Calculated properties

Crystal; System; Functional; Remark; Result
am-InGaZnO4; "O atom (bonded to 1 In, 1 Ga and 2 Zn; 3.43 Å from the defect) at interstitial H (charge +1; as a hydroxyl; nearest metals Zn at 2.4 Å, Zn at 2.5 Å, Zn at 2.6 Å, In at 2.7 Å and Zn at 2.9 Å)"; r2SCAN; "such values missed their lab check; a learned potential made the glass; includes a lasting rearrangement of the glass"; "quadrupole coupling C_Q of ¹⁷O 3.66 MHz; field-gradient asymmetry η 0.82"
gaseous GeCl4(NH3); name: amminetetrachlorogermanium; ωB97M-V//ωB97X-D3(BJ); "not checked against measurements; DFT may falsely share the charge between the ion's pieces"; adiabatic ionization energy (the cation is in loosely held pieces) 9.53 eV